Relaxed structures from a DFT study of Ir(acac)3 adsorbed on Ir(211) precovered with 5.5 NH per nm²

They can include metastable forms and reference structures, such as a clean host or a free molecule. Learned potentials proposed many of the starting structures, and made any amorphous part.

A slab (C15H31Ir121N10O6), relaxed in rev-vdW-DF2 with the first 60 atoms held:
183
Lattice="13.643 0 0 -2.7286 13.3674 0 0 0 30" pbc="T T F"
Ir 6.822 0 6
Ir -0.273 1.337 6
Ir 6.276 2.674 6
Ir -0.819 4.01 6
Ir 5.73 5.347 6
Ir -1.364 6.684 6
Ir 5.184 8.02 6
Ir -1.91 9.357 6
Ir 4.639 10.694 6
Ir -2.456 12.031 6
Ir 2.183 0.446 6.788
Ir 8.732 1.782 6.788
Ir 1.637 3.119 6.788
Ir 8.186 4.456 6.788
Ir 1.091 5.792 6.788
Ir 7.64 7.129 6.788
Ir 0.546 8.466 6.788
Ir 7.094 9.803 6.788
Ir 0 11.139 6.788
Ir 6.549 12.476 6.788
Ir 11.187 0.891 7.575
Ir 4.093 2.228 7.575
Ir 10.642 3.565 7.575
Ir 3.547 4.901 7.575
Ir 10.096 6.238 7.575
Ir 3.002 7.575 7.575
Ir 9.55 8.912 7.575
Ir 2.456 10.248 7.575
Ir 9.004 11.585 7.575
Ir 1.91 12.922 7.575
Ir 0 0 8.363
Ir 6.549 1.337 8.363
Ir -0.546 2.674 8.363
Ir 6.003 4.01 8.363
Ir -1.091 5.347 8.363
Ir 5.457 6.684 8.363
Ir -1.637 8.02 8.363
Ir 4.912 9.357 8.363
Ir -2.183 10.694 8.363
Ir 4.366 12.031 8.363
Ir 9.004 0.446 9.151
Ir 1.91 1.782 9.151
Ir 8.459 3.119 9.151
Ir 1.364 4.456 9.151
Ir 7.913 5.792 9.151
Ir 0.819 7.129 9.151
Ir 7.367 8.466 9.151
Ir 0.273 9.803 9.151
Ir 6.822 11.139 9.151
Ir -0.273 12.476 9.151
Ir 4.366 0.891 9.938
Ir 10.914 2.228 9.938
Ir 3.82 3.565 9.938
Ir 10.369 4.901 9.938
Ir 3.274 6.238 9.938
Ir 9.823 7.575 9.938
Ir 2.729 8.912 9.938
Ir 9.277 10.248 9.938
Ir 2.183 11.585 9.938
Ir 8.732 12.922 9.938
Ir 13.355 1.329 10.71
Ir 6.259 2.672 10.709
Ir 12.81 4.011 10.7
Ir 5.702 5.353 10.716
Ir 12.259 6.686 10.709
Ir 5.156 8.012 10.711
Ir -1.9 9.358 10.697
Ir 4.623 10.694 10.713
Ir 11.17 12.03 10.703
Ir 4.076 13.358 10.717
Ir 2.172 0.44 11.437
Ir 8.722 1.777 11.446
Ir 0.54 8.468 11.442
Ir 1.616 3.113 11.464
Ir 8.148 4.456 11.487
Ir 1.064 5.796 11.473
Ir 7.624 7.113 11.472
Ir 7.071 9.806 11.465
Ir -0.021 11.138 11.493
Ir 6.509 12.488 11.528
Ir 4.085 2.225 12.247
Ir 11.19 0.89 12.269
Ir 10.633 3.569 12.28
Ir 3.563 4.918 12.306
Ir 10.11 6.245 12.257
Ir 2.976 7.557 12.347
Ir 9.554 8.908 12.281
Ir 2.461 10.256 12.299
Ir 9.016 11.598 12.25
Ir 1.913 12.91 12.325
Ir 6.482 1.317 13.146
Ir 13.076 2.699 13.089
Ir 5.986 4.065 13.092
Ir 12.531 5.323 13.088
Ir 11.424 10.691 13.062
Ir 4.372 11.977 13.104
Ir 11.941 8.003 13.175
Ir 4.887 9.373 13.202
Ir 10.838 13.351 13.19
Ir 5.449 6.64 13.261
Ir 1.843 1.794 13.81
Ir 8.402 3.111 13.792
Ir 1.352 4.419 13.76
Ir 7.94 5.742 13.844
Ir 0.788 7.098 13.832
Ir 7.363 8.458 13.774
Ir 6.817 11.126 13.829
Ir -0.284 12.465 13.838
Ir 8.921 0.426 13.949
Ir 0.23 9.838 13.85
Ir 4.31 0.888 14.594
Ir 3.782 3.545 14.571
Ir 3.123 6.167 14.639
N 5.6 8.12 14.622
Ir 2.64 8.906 14.559
Ir 9.321 10.221 14.637
Ir 2.13 11.579 14.646
Ir 8.705 12.891 14.62
Ir 11.007 2.293 14.656
Ir 10.39 4.894 14.661
Ir 9.777 7.555 14.659
N 1.093 0.23 14.818
N 7.546 1.62 14.814
N -0.538 8.247 14.807
N 10.177 0.735 15.579
N 8.974 5.978 15.612
H 5.25 8.13 15.587
N 7.92 11.294 15.573
H 0.695 0.182 15.763
H 7.146 1.536 15.755
H -0.853 8.179 15.783
N 4.331 2.288 15.934
N 9.773 8.941 16.045
N 10.851 3.632 16.072
H 5.243 11.2 16.05
H 0.728 4.24 16.378
C 3.143 10.985 16.431
H -0.477 5.558 16.453
O 3.182 9.571 16.485
H 9.863 0.658 16.555
H 8.691 5.899 16.597
H 7.611 11.248 16.553
H 4.445 12.687 16.599
H 5.384 4.862 16.701
H -1.149 11.41 16.675
C 4.484 11.597 16.741
H 4.851 2.41 16.813
H 3.014 4.648 16.831
C 1.915 11.638 16.839
H 10.24 3.496 16.893
C 0.431 5.152 16.918
C 2.899 5.737 16.873
H 9.207 8.855 16.904
C 1.528 6.171 16.971
H 6.158 6.429 17.033
H 1.976 12.716 17.028
O 1.155 7.37 17.219
C 5.389 5.722 17.382
C 4.046 6.402 17.425
H -0.371 12.849 17.375
C 0.775 11.031 17.478
C -0.526 11.77 17.515
H 4.76 11.36 17.781
H 0.188 4.882 17.963
O 4.03 7.514 18.067
Ir 2.384 8.678 18.131
O 0.772 9.896 18.064
H 5.664 5.412 18.405
H -1.058 11.564 18.453
O 3.463 10.011 19.188
O 1.631 7.734 19.747
C 3.431 10.049 20.474
H 5.314 11.039 20.728
H 3.914 12.123 20.701
C 1.879 8.121 20.945
C 4.274 11.149 21.066
C 2.707 9.194 21.318
H 1.448 6.246 21.888
H 0.093 7.384 21.864
C 1.182 7.307 22.003
H 4.248 11.145 22.162
H 2.799 9.382 22.386
H 1.44 7.638 23.016

A slab (C15H31Ir121N10O6), relaxed in rev-vdW-DF2 with the first 60 atoms held:
183
Lattice="13.643 0 0 -2.7286 13.3674 0 0 0 30" pbc="T T F"
Ir 6.822 0 6
Ir -0.273 1.337 6
Ir 6.276 2.674 6
Ir -0.819 4.01 6
Ir 5.73 5.347 6
Ir -1.364 6.684 6
Ir 5.184 8.02 6
Ir -1.91 9.357 6
Ir 4.639 10.694 6
Ir -2.456 12.031 6
Ir 2.183 0.446 6.788
Ir 8.732 1.782 6.788
Ir 1.637 3.119 6.788
Ir 8.186 4.456 6.788
Ir 1.091 5.792 6.788
Ir 7.64 7.129 6.788
Ir 0.546 8.466 6.788
Ir 7.094 9.803 6.788
Ir 0 11.139 6.788
Ir 6.549 12.476 6.788
Ir 11.187 0.891 7.575
Ir 4.093 2.228 7.575
Ir 10.642 3.565 7.575
Ir 3.547 4.901 7.575
Ir 10.096 6.238 7.575
Ir 3.002 7.575 7.575
Ir 9.55 8.912 7.575
Ir 2.456 10.248 7.575
Ir 9.004 11.585 7.575
Ir 1.91 12.922 7.575
Ir 0 0 8.363
Ir 6.549 1.337 8.363
Ir -0.546 2.674 8.363
Ir 6.003 4.01 8.363
Ir -1.091 5.347 8.363
Ir 5.457 6.684 8.363
Ir -1.637 8.02 8.363
Ir 4.912 9.357 8.363
Ir -2.183 10.694 8.363
Ir 4.366 12.031 8.363
Ir 9.004 0.446 9.151
Ir 1.91 1.782 9.151
Ir 8.459 3.119 9.151
Ir 1.364 4.456 9.151
Ir 7.913 5.792 9.151
Ir 0.819 7.129 9.151
Ir 7.367 8.466 9.151
Ir 0.273 9.803 9.151
Ir 6.822 11.139 9.151
Ir -0.273 12.476 9.151
Ir 4.366 0.891 9.938
Ir 10.914 2.228 9.938
Ir 3.82 3.565 9.938
Ir 10.369 4.901 9.938
Ir 3.274 6.238 9.938
Ir 9.823 7.575 9.938
Ir 2.729 8.912 9.938
Ir 9.277 10.248 9.938
Ir 2.183 11.585 9.938
Ir 8.732 12.922 9.938
Ir 13.347 1.329 10.712
Ir 6.264 2.67 10.711
Ir 12.8 4.007 10.694
Ir 5.705 5.351 10.718
Ir 12.248 6.685 10.715
Ir 5.164 8.014 10.711
Ir -1.909 9.36 10.696
Ir 4.622 10.689 10.709
Ir 11.154 12.028 10.707
Ir 4.07 13.365 10.711
Ir 2.162 0.439 11.439
Ir 8.719 1.782 11.441
Ir 0.529 8.466 11.447
Ir 1.602 3.109 11.472
Ir 8.163 4.448 11.477
Ir 1.055 5.796 11.479
Ir 7.628 7.122 11.462
Ir 7.077 9.8 11.467
Ir -0.035 11.142 11.505
Ir 6.518 12.48 11.463
Ir 4.093 2.223 12.245
Ir 11.17 0.886 12.291
Ir 10.624 3.561 12.29
Ir 3.575 4.92 12.306
Ir 10.101 6.243 12.306
Ir 2.977 7.557 12.339
Ir 9.551 8.903 12.283
Ir 2.464 10.258 12.291
Ir 8.996 11.59 12.282
Ir 1.911 12.921 12.32
Ir 13.072 2.701 13.072
Ir 6 4.061 13.098
Ir 12.535 5.31 13.073
Ir 11.956 8.016 13.148
Ir 11.417 10.691 13.057
Ir 4.379 11.988 13.089
Ir 10.852 13.358 13.146
Ir 6.509 1.317 13.188
Ir 4.883 9.377 13.192
Ir 5.465 6.651 13.27
Ir 8.976 0.41 13.822
Ir 1.854 1.799 13.813
Ir 8.451 3.133 13.813
Ir 1.353 4.421 13.762
Ir 7.94 5.754 13.793
Ir 0.796 7.095 13.841
Ir 7.408 8.461 13.818
Ir 6.811 11.185 13.758
Ir 0.239 9.858 13.864
Ir -0.289 12.467 13.86
Ir 4.322 0.891 14.599
Ir 3.783 3.545 14.562
Ir 3.13 6.168 14.631
N 5.618 8.147 14.616
Ir 2.64 8.909 14.553
Ir 2.154 11.592 14.633
Ir 11.047 2.246 14.7
Ir 10.379 4.806 14.695
Ir 9.787 7.628 14.684
Ir 9.249 10.276 14.698
Ir 8.683 12.904 14.697
N 1.067 0.248 14.804
N 7.685 1.58 14.823
N -0.535 8.258 14.791
H 5.272 8.16 15.582
H 0.61 0.278 15.726
H 7.339 1.526 15.787
H -0.883 8.207 15.757
N 4.367 2.3 15.926
N 10.453 6.302 15.895
N 11.886 0.975 15.951
N 10.031 9.063 16.023
H 5.356 11.136 15.973
N 10.687 3.518 16.148
N 8.802 11.554 16.11
H 0.813 4.253 16.433
O 3.254 9.578 16.447
C 3.245 10.992 16.389
H -0.379 5.588 16.454
H 4.606 12.66 16.485
H 4.983 2.441 16.737
H 5.468 4.887 16.654
H -1.034 11.471 16.734
C 4.607 11.574 16.652
H 11.43 3.717 16.838
H 3.093 4.667 16.84
C 2.041 11.668 16.829
H 11.508 0.932 16.91
C 0.512 5.177 16.949
C 2.982 5.756 16.875
H 10.653 6.358 16.899
H 9.573 8.985 16.943
H 9.43 11.673 16.92
C 1.614 6.196 16.988
H 6.258 6.437 17.032
H 2.131 12.744 17.02
O 1.241 7.394 17.244
C 5.477 5.732 17.355
C 4.14 6.417 17.411
H -0.22 12.914 17.375
C 0.903 11.079 17.492
C -0.384 11.842 17.548
H 4.903 11.353 17.689
H 0.256 4.937 17.999
O 4.132 7.536 18.039
Ir 2.493 8.707 18.121
O 0.892 9.944 18.076
H 5.746 5.39 18.369
H -0.89 11.665 18.507
O 3.613 10.041 19.13
O 1.787 7.782 19.767
C 3.663 10.062 20.415
H 5.571 11.024 20.556
H 4.189 12.126 20.635
C 2.114 8.151 20.954
C 4.556 11.143 20.965
C 2.981 9.203 21.29
H 1.703 6.271 21.896
C 1.467 7.335 22.042
H 0.373 7.435 21.974
H 4.602 11.124 22.059
H 3.144 9.372 22.353
H 1.795 7.645 23.041

A slab (H10Ir120N10), relaxed in rev-vdW-DF2 with the first 60 atoms held:
140
Lattice="13.643 0 0 -2.7286 13.3674 0 0 0 30" pbc="T T F"
Ir 6.822 0 6
Ir -0.273 1.337 6
Ir 6.276 2.674 6
Ir -0.819 4.01 6
Ir 5.73 5.347 6
Ir -1.364 6.684 6
Ir 5.184 8.02 6
Ir -1.91 9.357 6
Ir 4.639 10.694 6
Ir -2.456 12.031 6
Ir 2.183 0.446 6.788
Ir 8.732 1.782 6.788
Ir 1.637 3.119 6.788
Ir 8.186 4.456 6.788
Ir 1.091 5.792 6.788
Ir 7.64 7.129 6.788
Ir 0.546 8.466 6.788
Ir 7.094 9.803 6.788
Ir 0 11.139 6.788
Ir 6.549 12.476 6.788
Ir 11.187 0.891 7.575
Ir 4.093 2.228 7.575
Ir 10.642 3.565 7.575
Ir 3.547 4.901 7.575
Ir 10.096 6.238 7.575
Ir 3.002 7.575 7.575
Ir 9.55 8.912 7.575
Ir 2.456 10.248 7.575
Ir 9.004 11.585 7.575
Ir 1.91 12.922 7.575
Ir 0 0 8.363
Ir 6.549 1.337 8.363
Ir -0.546 2.674 8.363
Ir 6.003 4.01 8.363
Ir -1.091 5.347 8.363
Ir 5.457 6.684 8.363
Ir -1.637 8.02 8.363
Ir 4.912 9.357 8.363
Ir -2.183 10.694 8.363
Ir 4.366 12.031 8.363
Ir 9.004 0.446 9.151
Ir 1.91 1.782 9.151
Ir 8.459 3.119 9.151
Ir 1.364 4.456 9.151
Ir 7.913 5.792 9.151
Ir 0.819 7.129 9.151
Ir 7.367 8.466 9.151
Ir 0.273 9.803 9.151
Ir 6.822 11.139 9.151
Ir -0.273 12.476 9.151
Ir 4.366 0.891 9.938
Ir 10.914 2.228 9.938
Ir 3.82 3.565 9.938
Ir 10.369 4.901 9.938
Ir 3.274 6.238 9.938
Ir 9.823 7.575 9.938
Ir 2.729 8.912 9.938
Ir 9.277 10.248 9.938
Ir 2.183 11.585 9.938
Ir 8.732 12.922 9.938
Ir 13.348 1.328 10.712
Ir 6.264 2.669 10.72
Ir 12.806 4.009 10.701
Ir 5.706 5.347 10.715
Ir 12.252 6.685 10.711
Ir 5.165 8.016 10.711
Ir -1.903 9.359 10.704
Ir 4.63 10.696 10.707
Ir 11.169 12.028 10.707
Ir 4.078 13.359 10.713
Ir 2.17 0.443 11.448
Ir 8.727 1.78 11.432
Ir 1.603 3.104 11.481
Ir 8.149 4.448 11.498
Ir 1.051 5.794 11.479
Ir 7.625 7.11 11.47
Ir 0.532 8.466 11.458
Ir 7.074 9.809 11.472
Ir -0.03 11.138 11.499
Ir 6.516 12.468 11.495
Ir 11.168 0.886 12.308
Ir 4.095 2.231 12.26
Ir 10.628 3.558 12.296
Ir 3.563 4.896 12.267
Ir 10.108 6.239 12.266
Ir 2.98 7.563 12.266
Ir 9.551 8.912 12.287
Ir 2.48 10.254 12.253
Ir 9.015 11.595 12.257
Ir 1.918 12.942 12.268
Ir 13.079 2.706 13.074
Ir 5.98 4.055 13.098
Ir 12.523 5.323 13.078
Ir 11.41 10.693 13.066
Ir 4.364 11.979 13.127
Ir 6.483 1.32 13.204
Ir 5.434 6.641 13.235
Ir 11.933 8.002 13.153
Ir 4.873 9.384 13.243
Ir 10.858 13.351 13.16
Ir 8.947 0.457 13.805
Ir 1.86 1.793 13.817
Ir 8.42 3.08 13.796
Ir 1.36 4.432 13.79
Ir 7.944 5.748 13.837
Ir 7.345 8.456 13.768
Ir 6.828 11.168 13.833
Ir 0.801 7.058 13.905
Ir 0.253 9.855 13.893
Ir -0.262 12.444 13.907
Ir 3.124 6.186 14.52
Ir 2.61 8.893 14.517
Ir 2.103 11.566 14.506
Ir 4.334 0.834 14.636
Ir 3.759 3.6 14.629
Ir 10.348 4.893 14.648
N 5.588 8.096 14.62
Ir 9.261 10.25 14.649
Ir 8.665 12.908 14.648
Ir 11.089 2.239 14.73
Ir 9.768 7.554 14.662
N 1.083 0.223 14.804
N -0.552 8.247 14.781
N 7.633 1.562 14.854
N 8.95 5.987 15.618
H 5.241 8.034 15.584
N 7.856 11.336 15.613
H -0.922 8.19 15.736
H 0.691 0.17 15.751
H 7.251 1.481 15.802
N 4.261 2.273 15.908
N 11.601 0.868 16.044
N 10.966 3.692 16
N 9.757 8.956 16.015
H 8.637 5.899 16.593
H 7.54 11.271 16.588
H 4.25 2.277 16.934
H 9.287 8.874 16.928
H 11.195 0.815 16.988
H 10.833 3.668 17.017
